Simulation summary

Q: What does transition-state theory on ωB97M-V//PBE0-D3(BJ) give for the gas-phase reaction ZnEt2 + H2S → ZnEt(SH) + C2H6 (remark: not checked against measurements; the barrier from the reactants' complex may be much higher)?
A: The log10 k_eff (s⁻¹) per molecule at 100 Pa co-reactant pressure and 200 °C is -5.9, the log10 k_eff (s⁻¹) per molecule at 100 Pa co-reactant pressure and 300 °C is -4.4 and the log10 k_eff (s⁻¹) per molecule at 100 Pa co-reactant pressure and 400 °C is -3.4.

Task: estimate the r2SCAN+rVV10//rev-vdW-DF2 result for Al(Me-amd)(C2H5)2 adsorbed on Al-terminated RuAl(100) (Me-amd: N,N'-dimethylacetamidinate) (remark: the same calculation in rev-vdW-DF2 missed its lab check on binding energies).
Answer: ΔG_ads (harmonic approximation, 200 °C, 10 Pa) -0.31 eV, ΔG_ads (harmonic approximation, 300 °C, 10 Pa) 0.05 eV and ΔG_ads (harmonic approximation, 400 °C, 10 Pa) 0.41 eV

Task: estimate the transition-state theory on PBE0-D3(BJ) result for the gas-phase reaction MoCl5 + HF → MoFCl4 + HCl (remark: not checked against measurements; the barrier from the reactants' complex may be much higher).
Answer: log10 k_eff (s⁻¹) per molecule at 100 Pa co-reactant pressure and 200 °C 0.4, log10 k_eff (s⁻¹) per molecule at 100 Pa co-reactant pressure and 300 °C 0.9 and log10 k_eff (s⁻¹) per molecule at 100 Pa co-reactant pressure and 400 °C 1.2

Task: estimate the B2GP-PLYP-D3(BJ)//ωB97X-D3(BJ) result for the gas-phase ion-pair formation e⁻ + GaH(OtBu) → Ga(OtBu)⁺ + H⁻ + e⁻ (remark: not checked against measurements).
Answer: 0 K thermochemical threshold energy 9.25 eV

Task: estimate the ωB97M-V/SMD//B3LYP-D4 result for Ge(SiH3)(OH)2–SiH3 in aqueous solution (starting structure, before any attack on the bond at the dash).
Answer: Wiberg bond index (WBI) for the Ge-Si bond to the departing group 0.93, net atomic charge of the germanium centre from intrinsic atomic orbitals 0.85 e, leaving-silicon IAO charge 0.41 e, energy of the highest occupied molecular orbital -9.511 eV and E_LUMO (possibly a diffuse state) 0.824 eV

Q: What does CCSD(T)//ωB97X-D3(BJ) give for Cl⁻ production by DEA to gas-phase SiClBrI2 with SiBrI2 as the neutral fragment (remark: not checked against measurements)?
A: The 0 K thermochemical threshold energy is 0.81 eV.

Q: What does transition-state theory on r2SCAN+rVV10 give for bis(ethylcyclopentadienyl)ruthenium adsorbed on a full inhibitor layer of benzaldehyde (bound by benzaldehyde → C7H5O* + ½ H2; 2.5 per nm²), less one molecule per cell, on clean (0001) surface of ruthenium (1.57 nm² supercell, gas pressure 10 Pa) (remark: not checked against measurements; with estimated vibrations)?
A: The log10 of the equilibrium fractional coverage by the intact molecule at 250 °C, ignoring reactions is -3.3.

Q: What does scalar-relativistic CCSD(T) give for an isolated neutral Na–Cu atom pair (lowest-energy electronic solution found, vs. two non-interacting atoms) (remark: not checked against measurements)?
A: The interaction energy at a separation of 0.45 Å is 854.7 eV, the interaction energy at a separation of 0.5 Å is 626.3 eV, the interaction energy at a separation of 0.6 Å is 358.1 eV, the interaction energy at a separation of 0.7 Å is 217.9 eV, the interaction energy at a separation of 0.8 Å is 135.2 eV and the interaction energy at a separation of 0.9 Å is 81.89 eV.

Q: What does PBE0-D3(BJ)//ωB97X-D3(BJ) give for the gas-phase dissociative ionization e⁻ + Y(OMe)3 → Y(OMe)2 + OCH3⁺ (rearranged) + 2 e⁻ (remark: not checked against measurements)?
A: The 0 K thermochemical threshold energy is 11.85 eV.

Task: estimate the r2SCAN ΔSCF on r2SCAN+rVV10 geometries result for a C atom (bonded to N and 2 C; C-N 1.36 Å, C-C 1.40 to 1.41 Å) of intact adsorbed benzotriazole on hydroxylated (-111) surface of monoclinic HfO2 with 2.3 terminal and 2.3 bridging OH groups per nm² (surface coverage 0.76 nm⁻²) (remark: not checked against measurements).
Answer: core-level C 1s binding-energy shift (relative to C bonded to N and 2 C in gaseous benzotriazole, 1.38, 1.40 and 1.41 Å from its heavy neighbours) -0.21 eV, initial-state part of the C 1s shift (relative to C bonded to N and 2 C in gaseous benzotriazole, 1.38, 1.40 and 1.41 Å from its heavy neighbours) 0.80 eV and final-state (screening) part of the C 1s shift (relative to C bonded to N and 2 C in gaseous benzotriazole, 1.38, 1.40 and 1.41 Å from its heavy neighbours) -1.01 eV

Q: What does TASK on r2SCAN geometries give for the extrinsic stacking fault on (0001) in BN (space group P63mc) (repeated every 53 Å) (remark: not checked against measurements)?
A: The computed narrowing of the energy gap Eg is 0.340 eV, the VBM shift relative to the perfect crystal is 0.012 eV and the conduction-band-edge shift with respect to the defect-free crystal, ΔE_CBM is -0.328 eV.

Q: What does RPBE on r2SCAN+rVV10 geometries give for single Ta atom on freestanding InSe monolayer with one Se vacancy in the top Se layer (remark: not checked against measurements; may not be converged; a lower state that displaces an atom of the sheet isn't counted)?
A: The through-sheet diffusion barrier from the deepest site is 0.82 eV.

Q: What does r2SCAN+rVV10 give for the reaction HCl(g) → Cl(surface) + 1/2 H2(g) on Cu(110) surface carrying 11.2 adsorbed chlorine atoms per nm², with no termination before adsorption (cell area 0.72 nm²) (remark: this method missed its lab check; a rebuilt layer, which a real surface needn't reach)?
A: The mean reaction energy between zero coverage and this coverage is -1.03 eV.

Task: estimate the r2SCAN-D4//ωB97X-D3(BJ) result for the gas-phase dissociative ionization e⁻ + SiH(OH)2 → SiH(OH) + OH⁺ + 2 e⁻ (remark: not checked against measurements).
Answer: 0 K thermochemical threshold energy 17.14 eV

Q: What does transition-state theory on rev-vdW-DF2//r2SCAN+rVV10 give for RuO4 adsorbed on TiN(111) capped by 1 ML O in the next-layer N positions, with one in three O bearing H (supercell area of 0.93 nm²) (remark: not checked against measurements; includes a rearrangement of the surface)?
A: The Arrhenius activation energy Ea,des for desorption of the intact molecule, T = 250 °C is 2.72 eV, the log10 of the molecular desorption rate constant in s⁻¹ at 150 °C is -16.0, the log10 of the molecular desorption rate constant in s⁻¹ at 250 °C is -9.8, the log10 of the molecular desorption rate constant in s⁻¹ at 350 °C is -5.6 and the log10 of the molecular desorption rate constant in s⁻¹ at 450 °C is -2.6.

Task: estimate the r2SCAN-D4//ωB97X-D3(BJ) result for the gas-phase dissociative electron attachment e⁻ + CHF2OCH3 → CHF2OCH2⁻ + H (parent molecule: difluoromethyl methyl ether) (remark: not checked against measurements).
Answer: 0 K thermochemical threshold energy 3.44 eV

Q: What does PBE0-D3(BJ)//ωB97X-D3(BJ) give for the gas-phase ion-pair formation e⁻ + GeH3(iBu) → GeH3⁻ + iBu⁺ (rearranged) + e⁻ (remark: not checked against measurements)?
A: The 0 K thermochemical threshold energy is 7.96 eV.

Task: estimate the r2SCAN meta-GGA result for an interstitial N2 molecule in a-InGaZnO of composition In:Ga:Zn = 1:1:4 (averaged over sites adjacent to voids, EF at the CBM, relative to N2 gas) (remark: a learned potential made the glass; not checked against measurements; without dispersion).
Answer: charged-state formation energy (q = 0) 0.79 eV

Q: What does HSE06 ΔSCF on r2SCAN+rVV10 geometries give for a Cl atom (bonded to In; Cl-In 2.36 Å) of intact adsorbed InCl3 on amorphous Al2O3 with 7.2 OH groups/nm² (surface coverage 0.90 nm⁻²) (remark: not checked against measurements; one small patch, and a learned potential made the glass; the surface is metastable, as it has a lower form; a bond of the surface opens)?
A: The Cl 2p3/2 binding energy shift relative to Cl bonded to In in gas-phase InCl3 is -2.95 eV.

Q: What does transition-state theory on rev-vdW-DF2//r2SCAN+rVV10 give for the reaction C5H7O2* + H* → Hacac at a full inhibitor layer of acetylacetone (enol) (bound by Hacac + OH* → C5H7O2* + H2O; 2.8 per nm²) on Cu2O(100) with a bridging OH density of 5.6 nm⁻², as a model of the native oxide on Cu (supercell area of 1.43 nm²) (remark: r2SCAN+rVV10 missed its lab check on layers' densities and losses)?
A: The Arrhenius activation energy for desorption of the gaseous product at 250 °C is 0.90 eV and the log10[k_des(product) (s⁻¹)] at 250 °C is 9.8.

Task: estimate the a mean-field microkinetic model on RPBE//rev-vdW-DF2 (worse than guessing on published processes) result for RhAl-on-RhAl(110) thermal ALD (Al/Rh-terminated starting surface, Rh(CH2CHCH2)(CO)2 pulse, then Al(CH3)3 pulse, then H2 pulse) (doses: 10 Pa for 2 s then 100 Pa for 10 s then 100 Pa for 10 s, with 5 s purges) (remark: this model missed its lab check; the model has no sink for the precursor's carbon, so any that stays limits growth; no growth of RhAl, with solid C favoured; that may be false, as this functional puts deposition too far uphill; not yet steady).
Answer: net Al gain per ALD cycle at a substrate temperature of 100 °C 0.00 atoms/nm² and net Rh gain per ALD cycle at a substrate temperature of 100 °C 0.086 atoms/nm²

Q: What does rev-vdW-DF2 give for Si-terminated IrSi(011) bearing a CH2CHCH2 adlayer (axes b < a < c) (A = 1.57 nm²) (remark: not checked against measurements)?
A: The mean energy of formation per adsorbate from CH4(g) and H2(g) at 0.6 per nm² is 1.86 eV.

Q: What does HSE06 ΔSCF give for an O atom (bonded to 3 Hf at 2.03 to 2.15 Å; 4.9 Å into the amorphous HfO2 from the interface) in a stack of HfO2 film on the GaAs(110) substrate (remark: atoms' shifts narrowly missed their lab check; one small model of the interface)?
A: The O 1s core-level shift with respect to the mean binding energy in the a-HfO2 interior is -0.35 eV.

Q: What does ωB97M-V//ωB97X-D3(BJ) give for the gas-phase dissociative electron attachment e⁻ + GaMe2(SiH3) → GaMe(SiH3) + CH3⁻ (remark: not checked against measurements)?
A: The 0 K thermochemical threshold energy is 3.08 eV.

Task: estimate the r2SCAN meta-GGA result for Si on In's site with added H near the interface of amorphous Al2O3 on amorphous In3GaZn2O8 (2.3 Å into the amorphous In3GaZn2O8 from interface 1) (remark: one site in one model; includes a wider rearrangement of the stack; not checked against measurements).
Answer: Eb(H) referenced to H interstitial 5.3 Å inside a-In3GaZn2O8, bound > 0, EF = EV of a-In3GaZn2O8 -0.52 eV, energy to release H to an interstitial site 5.3 Å into amorphous In3GaZn2O8, Fermi level at mid-gap of amorphous In3GaZn2O8 -0.52 eV and hydrogen binding energy with respect to interstitial H 5.3 Å into amorphous In3GaZn2O8 (positive = bound), Fermi level at the conduction-band minimum of amorphous In3GaZn2O8 -0.52 eV

Task: estimate the r2SCAN+rVV10 result for the reaction O-MoCl4* + N2H4 → O-MoCl3(NHNH2)* + HCl (co-reactant's ligand exchange; following O-H* + MoCl5 → O-MoCl4* + HCl; the grafted Mo is bonded to one O of the surface) on α-cristobalite SiO2(101) with 4.9 single silanols per nm² (1.63 nm² cell).
Answer: lower bound on ν‡ (imaginary mode, absolute value) 139 cm⁻¹

Task: estimate the ωB97M-V without VV10//ωB97X-D3(BJ) result for gaseous ZnCl2(NMe3) (name: dichloro(trimethylamine)zinc) (remark: not checked against measurements).
Answer: isotropic static electronic polarizability 14.7 Å^3

Task: estimate the PBE0-D3(BJ)//ωB97X-D3(BJ) result for the gas-phase dissociative electron attachment e⁻ + YCl2(OiPr) → YCl2 + OiPr⁻ (remark: not checked against measurements).
Answer: 0 K thermochemical threshold energy 3.31 eV

Task: estimate the HSE06 hybrid DFT result for a Si dangling bond (backed by three Si, a centre of the Pb family) with added S near the interface of Si4O5N2 on Si(001) (0.9 Å on the silicon side of interface no. 1) (remark: one site in one model; shallow levels aren't counted; a lower structure may be missing; the passivant also bonds to other atoms; a nearby site is lower; a lower state of another sort isn't counted; includes a wider rearrangement of the stack).
Answer: stable charge state at the Si VBM 1 e and stable charge state at the Si CBM -1 e

Q: What does PBEsol ΔSCF on r2SCAN geometries give for a pair made of a substitutional germanium dopant and copper at an interstitial site in Si (charge +1, atom: Si with 3 Si at 2.35 to 2.39 Å, 1 Cu at 2.44 Å and 1 Ge at 2.44 Å, 2.4 Å from the defect) (remark: such values missed their lab check; one k-point can split like atoms by about 0.3 eV; the frozen core may make Si's shifts 10 to 20% too large)?
A: The Si 2p XPS chemical shift relative to the defect-free host is 0.48 eV.

Q: What does PBEsol+SOC + Landauer transport give for the Σ33 (225)[1-10] symmetric tilt grain boundary in fcc Ir (remark: the same calculation in r2SCAN missed its lab check)?
A: The areal resistance is 0.624 fΩ m², the mean probability of electron backscattering at the interface is 54.6 % and the area-normalized Landauer conductance is 0.8755 ×10¹⁵ S/m².

Q: What does a collision-limit estimate on PBE0-D3(BJ) give for the gas-phase reaction Ge(NiPr2)4 → Ge(NiPr2)3 + NiPr2 (remark: not checked against measurements)?
A: The upper-limit estimate of log10(k∞ / s⁻¹) at T = 200 °C is -0.9, the upper-limit estimate of log10(k∞ / s⁻¹) at T = 300 °C is 3.0 and the upper-limit estimate of log10(k∞ / s⁻¹) at T = 400 °C is 5.7.